DFT results

single Al adatom on a free-standing pristine 1H-WSe2 monolayer (adsorption site, 81-atom periodic sheet) was studied in HSE06+rVV10 on r²SCAN+rVV10 geometries (remark: the spin state depends on the k-mesh), where its highest occupied eigenvalue aligned to the electrostatic vacuum potential on the atom's side equals -3.63 eV and its lowest unoccupied eigenvalue aligned to the electrostatic vacuum potential on the atom's side equals -3.36 eV. one Ta atom on free-standing monolayer 1H-WSe2 with one W vacancy (where it lands from above, in a periodic sheet of 80 atoms) was studied in r²SCAN+rVV10 (remark: the spin state depends on the k-mesh), where its highest occupied eigenvalue aligned to the electrostatic vacuum potential on the atom's side equals -5.33 eV and its lowest unoccupied eigenvalue aligned to the electrostatic vacuum potential on the atom's side equals -5.22 eV. Within HSE06+rVV10 on r²SCAN+rVV10 geometries, one Sc atom on free-standing monolayer h-BN with a four-atom hole (one B and its three neighbours) (where it lands, in a periodic sheet of 68 atoms) is found to have a highest occupied eigenvalue aligned to the electrostatic vacuum potential on the atom's side of -3.72 eV and a lowest unoccupied eigenvalue aligned to the electrostatic vacuum potential on the atom's side of -2.52 eV. single Sn atom on free-standing monolayer 1H-MoSe2 with a V_MoSe3 vacancy complex (one Mo and three neighbouring Se, cut from the upper face) (adsorbed from above, 77-atom sheet supercell) was studied in r²SCAN+rVV10, where its highest occupied eigenvalue aligned to the electrostatic vacuum potential on the atom's side equals -5.16 eV and its lowest unoccupied eigenvalue aligned to the electrostatic vacuum potential on the atom's side equals -4.66 eV. one Li atom on free-standing monolayer h-BN with a single B vacancy, at 6% biaxial tension (where it lands, in a periodic sheet of 71 atoms) was studied in r²SCAN+rVV10, where its highest occupied eigenvalue aligned to the electrostatic vacuum potential on the atom's side equals -5.86 eV and its lowest unoccupied eigenvalue aligned to the electrostatic vacuum potential on the atom's side equals -4.95 eV. Within HSE06+rVV10 on r²SCAN+rVV10 geometries, Ca single atom on pristine 1T-phase SnS2 monolayer, free-standing (adsorption site, 48-atom periodic sheet) is found to have a highest occupied eigenvalue aligned to the electrostatic vacuum potential on the atom's side of -5.27 eV and a lowest unoccupied eigenvalue aligned to the electrostatic vacuum potential on the atom's side of -4.08 eV. single Mn atom on defective monolayer h-BN (free-standing, 4-atom vacancy: one N and its three first neighbours) (adsorption site, 68-atom periodic sheet) was studied in r²SCAN+rVV10, where its highest occupied eigenvalue aligned to the electrostatic vacuum potential on the atom's side equals -5.93 eV and its lowest unoccupied eigenvalue aligned to the electrostatic vacuum potential on the atom's side equals -5.07 eV. Within HSE06+rVV10 on r²SCAN+rVV10 geometries, Sr adatom on freestanding h-BN (monolayer) with a four-atom pore, made by removing one N and its three neighbours, with all 6 rim atoms replaced by O (adsorption site, 68-atom periodic sheet) is found to have a highest occupied eigenvalue aligned to the electrostatic vacuum potential on the atom's side of -2.32 eV and a lowest unoccupied eigenvalue aligned to the electrostatic vacuum potential on the atom's side of -1.49 eV.